Calculated properties

According to ωB97X-D3(BJ), the gas-phase insertion transition state [CuI···SiF2]‡ leading to Cu(SiF2I) (on the singlet potential energy surface) has a breaking Cu–I bond length of 2.87 Å, a Mayer bond order (MBO) of the Cu–I bond being broken of 0.26, a Cu-Si distance (forming bond) of 2.20 Å, a Mayer bond order of the forming Cu-Si bond of 0.99, a Si-I distance (forming bond) of 2.56 Å and a Mayer bond order of the forming Si-I bond of 0.90.
At the ωB97X-D3(BJ) level, the gas-phase ligand exchange Cu(acac)2 + SiH2I2 → Cu(acac)I + SiH2IOC(CH3)(CHC(CH3)(O)) (acac: acetylacetonate) shows an interatomic distance R(Cu-I) of the newly created bond in the first product of 2.40 Å, a Mayer bond order of the new Cu-I bond in the first product of 1.16, a Hirshfeld charge of Cu in the first product of 0.54 e, a r_Si–O (new bond in product 2) of 1.72 Å, a Mayer bond order of the new Si-O bond in the second product of 1.44 and a Hirshfeld charge of the silicon atom in the second product of 0.33 e.